Computed values

Within r²SCAN+rVV10//rev-vdW-DF2, the reaction HF* + O* → OH* + F* on W(110) (remark: the same calculation in rev-vdW-DF2 missed its lab check) is found to have an activation energy relative to the separately adsorbed reactants of 0.00 eV.
the reaction of the adsorbed tetramethylethylenediamine complex Ni(tmeda)Cl2 with adsorbed Al(C2H5)3 to yield the adsorbates Ni(tmeda)Cl and Al(C2H5)3Cl on NiAl(110) terminated by aluminum and nickel (tmeda: tetramethylethylenediamine) was studied in optB88-vdW//rev-vdW-DF2 (remark: the same calculation in rev-vdW-DF2 missed its lab check; only an estimate, as no saddle converged; further bonds break past the saddle), where its activation energy relative to the separately adsorbed reactants equals 0.38 eV.
Within optB88-vdW//rev-vdW-DF2, the reaction of adsorbed TaCl2 with adsorbed H to form adsorbed TaCl and adsorbed HCl on the Al-terminated (110) facet of Al3Ta (remark: the same calculation in rev-vdW-DF2 missed its lab check; only an estimate, as no saddle converged) is found to have an activation energy relative to the separately adsorbed reactants of 2.00 eV.
Within RPBE//rev-vdW-DF2, the RuCl4 + Si → RuCl3 + SiCl reaction with all species adsorbed on Ru(0001) (remark: close to its periodic image, so may depend on the cell's size) is found to have an activation energy relative to the separately adsorbed reactants of 0.94 eV.
the AlH(CH3)2* + TiCl4* ⟶ AlH(CH3)2Cl* + TiCl3* step at the Al-terminated γ-TiAl (110) slab was studied in RPBE//rev-vdW-DF2, where its activation energy relative to the separately adsorbed reactants equals 0.76 eV.
Within RPBE//rev-vdW-DF2, the reaction Ni(Cp)* + O* → Ni* + cyclo[CH(O)CHCHCHCH]* on Ni(111) (remark: the path may rise further; only an estimate, as no saddle converged) is found to have an activation energy relative to the separately adsorbed reactants of 2.29 eV.
the reaction of Mo(acac)2* with O* to form Mo(CH3C(O)CHC(CH2)O)(acac)* and OH* on the Mo(321) surface (acac: acetylacetonate) was studied in r²SCAN+rVV10//rev-vdW-DF2 (remark: the same calculation in rev-vdW-DF2 missed its lab check), where its activation energy relative to the separately adsorbed reactants equals 1.04 eV.
Within rev-vdW-DF2, Si3H8* + F* → SiH3SiH2SiH2* + HF* on the Si-terminated PtSi(011) surface (b < a < c) (remark: this method missed its lab check; only an estimate, as no saddle converged) is found to have an activation energy relative to the separately adsorbed reactants of 1.78 eV.
Within RPBE//rev-vdW-DF2, the step in which adsorbed N2H4 and adsorbed Cl react to give adsorbed NH2NH and adsorbed HCl on N/Ti-terminated TiN(100) (remark: freeing the products takes more than this barrier; only an estimate, as no saddle converged; a reactant or product has no intact minimum) is found to have an activation energy relative to the separately adsorbed reactants of 1.51 eV.
Within rev-vdW-DF2, the step in which adsorbed Sc(C2H5)Br2 and adsorbed H react to give adsorbed ScBr2 and adsorbed C2H6 on Al/Sc-terminated Al3Sc(111) (remark: this method missed its lab check; the saddle is only one stage's, and another may be higher; DFT didn't follow the whole path) is found to have an activation energy relative to the separately adsorbed reactants of 0.72 eV.
the reaction Me-amd* + H2O2* → HMe-amd* + OOH* on Rh(111) (HMe-amd: N,N'-dimethylacetamidine, Me-amd: N,N'-dimethylacetamidinate) was studied in rev-vdW-DF2 (remark: this method missed its lab check; further bonds break past the saddle; the top lies below the separated reactants or products), where its activation energy relative to the separately adsorbed reactants equals -0.02 eV.
the elementary step RuCl4(ads) + Al(ads) → RuCl3(ads) + AlCl(ads) on the Al-terminated (100) surface of RuAl was studied in rev-vdW-DF2 (remark: this method missed its lab check; the saddle is only one stage's, and another may be higher; DFT didn't follow the whole path), where its activation energy relative to the separately adsorbed reactants equals 0.40 eV.